Formula & Space group & Case & Theory & Remark & Result \\
\hline
iridium & Fm-3m & uniaxial strain ⊥ (110), zero transverse strain & r2SCAN meta-GGA & past the first instability in r2SCAN & true tensile stress (at 12% tensile strain) 44.0 GPa; true tensile stress (at 15% tensile strain) 45.8 GPa; true tensile stress (at 18% tensile strain) 45.5 GPa; true tensile stress (at 21% tensile strain) 43.8 GPa \\
amorphous In-Ga-Zn oxide (In:Ga:Zn = 5:1:6) & - & O atom (bonded to 2 In and 2 Zn; 2.77 Å from the defect) at interstitial H (charge +1; as a hydroxyl; nearest metals Zn at 2.6 Å, Zn at 2.6 Å, In at 2.6 Å, Zn at 2.8 Å and Zn at 2.8 Å) & HSE06 on r2SCAN geometries & such values missed their lab check; a learned potential made the glass; includes a lasting rearrangement of the glass & quadrupole coupling C_Q of ¹⁷O -2.10 MHz \\
a shorted capacitor of wurtzite AlN (0001) between Ru(0001) electrodes & - & 12 cation planes thick, hcp Ru strained to fit the film, abrupt single-domain model & HSE06 band edges on the r2SCAN+rVV10 line-up & this method missed its lab check; sensitive to the k-mesh & electron barrier (interface that the polarization points away from) 3.13 eV; electron barrier (interface that the polarization points toward) 3.30 eV; hole barrier (interface that the polarization points away from) 2.55 eV; hole barrier (interface that the polarization points toward) 2.38 eV \\
amorphous InGaZnO4 (cooled at 270 K/ps) & - & 24 In atoms, defect-free, quenched sample 2 & r2SCAN with semicore states & such values missed their lab check, which had only other elements; a learned potential made the glass & mean size of the quadrupole coupling C_Q of ¹¹⁵In (over all) 242 MHz; mean size of the quadrupole coupling C_Q of ¹¹⁵In (over the 11 bonded to 5 O) 251 MHz; mean size of the quadrupole coupling C_Q of ¹¹⁵In (over the 12 bonded to 6 O) 229 MHz \\
Zr5RuSb3 & P63/mcm & after r2SCAN structural relaxation & r2SCAN + Boltzmann transport with a constant mean free path & this method missed its lab check; the mean Hall coefficient's sign depends on the scattering that is assumed; the bands' parts of the mean Hall coefficient nearly cancel, so unequal scattering could change even its sign & ordinary weak-field Hall coefficient at 295 K (negative if electron-like) (field along a) 3.02 ×10⁻¹⁰ m³/C; ordinary weak-field Hall coefficient at 295 K (negative if electron-like) (field along c) -3.99 ×10⁻¹⁰ m³/C; ordinary weak-field Hall coefficient at 295 K (negative if electron-like) (averaged over directions) 0.681 ×10⁻¹⁰ m³/C \\
amorphous In-Ga oxide (In:Ga = 1:5) & - & O atom (bonded to 2 In and 1 Ga at 1.88 to 2.20 Å), defect-free, quenched sample 2 & HSE06 on r2SCAN geometries & such values missed their lab check; a learned potential made the glass & quadrupole coupling C_Q of ¹⁷O 5.68 MHz \\
zinc-blende InP & F-43m & N on P's site & HSE06 hybrid DFT & - & distance from the N atom to its nearest neighbour, In (charge 0) 2.26 Å; displacement of the N atom from the lattice site (charge 0) 0.00 Å \\
a single Ru adatom at an A step (with a square microfacet), with Al in every third site of its edge, of Ru(0001) & - & - & r2SCAN+rVV10 & this method missed its lab check on barriers; the slab's magnetism may be an artefact; the added element's arrangement is assumed & hopping barrier on the upper terrace 0.547 eV; hopping barrier along the step's foot 1.267 eV; barrier for descending the step by a hop, from its upper edge 0.977 eV; Ehrlich-Schwoebel barrier by a hop (descent saddle less terrace saddle) 0.643 eV; barrier for descending the step by exchange, from its upper edge 0.426 eV; Ehrlich-Schwoebel barrier by exchange (descent saddle less terrace saddle) 0.092 eV \\
zirconium & P63/mmc & Ru solute & RPBE on r2SCAN geometries & the same calculation in r2SCAN missed its lab check & equilibrium activation energy of diffusion as an interstitial, from its most stable site 0.98 eV \\
Si(100)-(2×1), with one F on each dimer atom & - & etch step F2(g) → F (on a further Si and a further Si) + F (on a further Si), with the surface's Si-Si parted (the first reaction of F2 near the Si-Si back bond of (*Si)SiF3; once the site has reacted with 2 F2; Ge in place of one of the site's Si neighbours), 1.18 nm² cell & r2SCAN+rVV10 & the saddle may be that of another motion & F-F distance at the transition state (a bond that the reaction breaks) 1.40 Å; lower bound on the transition state's imaginary frequency 43 cm-1 \\
monoclinic hafnium(IV) oxide & P21/c & complex formed by the H interstitial and Hf-site Al, overall spin moment 1 μB when the defect charge is -1, 0 μB when it is -2, metastable arrangement when it is -1 & r2SCAN meta-GGA & one charge is never the lowest (negative U); it has rearranged away from the named sites; this method missed its lab check & transition level above valence band (-1/-2) 2.05 eV; transition level below conduction band (-1/-2) 2.54 eV \\
ZB AlN containing 16.7% magnesium and 16.7% zirconium (cation basis) & - & zero stress, one Al32Mg8Zr8N48 special quasirandom structure (SQS) & r2SCAN meta-GGA & not checked against measurements & lattice constant a 4.528 Å \\
the reaction Al(N(CH3)2)* + H* → Al* + HN(CH3)2* on Al-terminated θ-CuAl2(001) & - & - & rev-vdW-DF2 & this method missed its lab check; the saddle is only one stage's, and another may be higher; DFT didn't follow the whole path & activation barrier from the separately adsorbed reactants 1.30 eV \\
La_Hf–V_O complex at the 180° (100) domain wall in orthorhombic Pca2_1 HfO2 & - & with the tetragonal pattern reversed and the polar layers in register, charge +1, defect at (0, 0, 0) and (0.25, -0.25, -0.25) of the non-polar parent's cell, 3-fold O site, one defect per 51 Å² of wall & r2SCAN+rVV10 & not checked against measurements; uncorrected for its images' field, which can attract the wall & size of its energy difference between the two domains 0.251 eV \\
the gas-phase reaction SiMe3(NEtMe) → SiMe3(NHMe) + C2H4 & - & - & ωB97M-V//PBE0-D3(BJ) & not checked against measurements & activation enthalpy at 298 K (one step) 273.4 kJ/mol; Gibbs energy of activation at 298 K and 1 bar (one step) 275 kJ/mol; Gibbs energy of activation at 500 K and 1 bar (one step) 275 kJ/mol; Gibbs energy of activation at 700 K and 1 bar (one step) 276 kJ/mol \\
(3 NH2 + 1 NH3) per 4 top Al atoms on AlN(0001) & - & tricarbonyl(1,3-cyclohexadiene)ruthenium adsorbed, 1.00 nm² periodic slab, gas held at 10 Pa & transition-state theory on rev-vdW-DF2//r2SCAN+rVV10 & not checked against measurements; the polar slab has an unscreened field & log10 of the equilibrium fractional coverage by the intact molecule, ignoring reactions (250 °C) -9.7 \\
subsurface interstitial O under the Al/Sc-terminated Al3Sc(111) surface & - & the most weakly bound atom of an adsorbed layer of 10.3 O atoms/nm² (9 per cell), with the others left on the surface, most stable site 2.15 to 4.3 Å deep & r2SCAN+rVV10 on rescaled rev-vdW-DF2 geometries & the same calculation in rev-vdW-DF2 missed its lab check on pure metals; the layer reconstructs the surface, and other reconstructions may be lower & energy relative to O on the surface 1.28 eV \\
In(acac)3 adsorbed on bare β-Ga2O3(010) & - & 0.49 intact molecules per nm² & r2SCAN+rVV10 & partly dissociated, with a bond stretched by over 18%; the surface is metastable, as it has a lower form & largest change in C-C bond length on adsorption 0.129 Å \\
gas-phase DEA pathway from CF3CHFCHF2 to the fragment anion CHF2⁻ and its neutral counterpart CF3CHF & - & parent molecule: 1,1,1,2,3,3-hexafluoropropane & ωB97M-V//ωB97X-D3(BJ) & not checked against measurements & thermochemical threshold energy at 0 K 3.16 eV \\
wurtzite GaN & P63mc & Tc on Ga's site, net spin 1 μB at charge +1 and 0 μB at charge 0 & r2SCAN + one-dimensional multiphonon theory with HSE06 coupling & other routes probably dominate; depends on where the coupling is taken; such values missed their lab check badly, and real capture can be far faster & direct multiphonon capture cross-section at 300 K (electron capture at charge +1) 7.5e-17 cm² \\
first intermediate in the aqueous cleavage of the Si-N bond of SiF3-NHSiH3 (a cluster model of silicon nitride) by acetic acid & - & 3 further explicit waters, etchant at 1 mol/L, associative path; at this point: adduct & ωB97M-V/SMD//B3LYP-D4 & - & Si-N Wiberg bond order (bond to the leaving group) 0.80; intrinsic atomic orbital charge on the central Si 1.98 e; intrinsic atomic orbital charge on the leaving N -1.20 e; Si-O Wiberg bond order (new bond) 0.56 \\
the gas-phase dissociation TaClBr2 → TaClBr + Br & - & - & B2GP-PLYP-D3(BJ)//ωB97X-D3(BJ) & not checked against measurements; a ground state's spin is unsure & bond dissociation energy at 0 K 4.13 eV \\
dissociative electron attachment to gas-phase IrCl2 yielding Cl⁻ and IrCl & - & - & CCSD(T)//ωB97X-D3(BJ) & not checked against measurements & thermochemical threshold energy at 0 K 0.44 eV \\
gas-phase ion-pair formation e⁻ + BEt2Cl → BEt2⁺ + Cl⁻ + e⁻ & - & - & B2GP-PLYP-D3(BJ)//ωB97X-D3(BJ) & not checked against measurements & thermochemical threshold energy at 0 K 7.62 eV \\
amorphous Si3N4 film surface with NH2 and NH site densities of 4.3 and 4.3 nm⁻², respectively & - & reaction Ru(tmm)(CO)3 → Ru(tmm)(CO)2* + CO (Ru(tmm)(CO)3 = tricarbonyl(trimethylenemethane)ruthenium) at a full inhibitor layer of butanoic acid (bound by nPrCOOH + NH2* → C4H7O2* + NH3; 4.3 per nm²), 1.16 nm² periodic slab, gas held at 10 Pa & transition-state theory on HSE06-D3(BJ)//r2SCAN+rVV10 & not checked against measurements; from a constrained structure, not a true saddle; its edge-sharing tetrahedra may be unusually reactive; one patch of a glass that a learned potential made; the slab has a lower form; with estimated vibrations & log10 of the rate constant of the reaction from the adsorbed state in s⁻¹ (250 °C) -22.4 \\
pristine Mo(110) & - & Hf atom (bonded to 4 I, and to 4 Mo of the surface) of intact adsorbed HfI4, surface coverage 0.89 nm⁻² & PBEsol ΔSCF on r2SCAN+rVV10 geometries & not checked against measurements; partly dissociated, with a bond stretched by over 18%; less sure for a transition metal in a compound & core-level Hf 4f7/2 binding-energy shift (relative to Hf bonded to 4 I in gaseous HfI4, after adding the adsorbate-free surface's work function) -3.21 eV \\
InF3(01-12) & - & ligand transfer F* + SiCl2(CH3)2 → Cl* + SiFCl(CH3)2, which hands Cl to a top In atom (originally bonded to 6 F), 1.17 nm² cell & ωB97M-V//r2SCAN+rVV10 & not checked against measurements & adsorption energy before reaction (negative if bound) -0.50 eV; reaction energy (from the separated reactants to the separated products) -0.79 eV; reaction energy (from the separated reactants to the adsorbed products, before desorption) -1.23 eV; desorption energy of the gaseous product 0.45 eV \\
aqueous half-reaction [Cr(OH)2(H2O)4]⁺ + e⁻ ⇌ [Cr(OH)2(H2O)2] + 2 H2O & - & - & PBE0-D3(BJ)/SMD//B3LYP-D4 with 12 explicit outer waters & the method's mean absolute error on like measurements is 0.19 V & standard reduction potential vs SHE -0.70 V \\
polar orthorhombic (Pca21) ZrO2 & - & epitaxially strained to the (111) plane of the polar phase at -1% biaxial strain, in its own lowest-energy orientation & r2SCAN+rVV10 & - & volume per cation site 33.51 Å³; mean in-plane stress (positive if tensile) -3.9 GPa \\
the reaction Ir(cyclo[CCH2CH2CHCHCH2CH2CH])* → Ir* + cyclo[CCH2CH2CHCHCH2CH2CH]* on Si-terminated IrSi(011) (axes b < a < c) & - & - & rev-vdW-DF2 & this method missed its lab check; only an estimate, as no saddle converged & activation barrier from the adsorbed reactant 1.97 eV \\
coordination of the C2H3O2⁻ anion to [Co(C2H3O2)(H2O)5]⁺ in water to yield neutral [Co(C2H3O2)2(H2O)4] and release one H2O & - & ligand, in any protonation state: acetate & ωB97M-V/SMD//B3LYP-D4 with 12 explicit outer waters & this method missed its lab check; the method's mean absolute error on like measurements is 1.8 log units & log10 of the binding constant at 25 °C 2.1; standard Gibbs energy of reaction at 25 °C -11.8 kJ/mol \\
Mg–W pair (neutral atoms, isolated) & - & lowest-lying state found, unrestricted orbitals & scalar-relativistic MP2 & unlike r2SCAN's & net number of unpaired spins (1.1 Å apart) 4 \\